[RPBE at r2SCAN's lattice] zincblende Si0.5Ge0.5 in F-43m, complex of a P atom occupying a Ge lattice site and a Sb atom occupying a Si lattice site (P_Ge–Sb_Si), ordered alloy, charge state 0, C_3v symmetry: average distance between the defect P and its 3 neighbouring Si atoms in a supercell of 64 lattice sites sampled at a single k-point = 2.259 angstrom